{"formula": "Li3As", "sg": "P63/mmc, hexagonal", "xc": "PBEsol", "a-axis lattice constant [Å]": 4.330, "c-axis lattice parameter [Å]": 7.731, "density ρ [g/cm³]": 2.533, "avg. NN distance r_NN [Å]": 2.527, "experimental value": "a = 4.377, c = 7.801 Å (Na3As type), density 2.42 g/cm³ (Na3As type)"}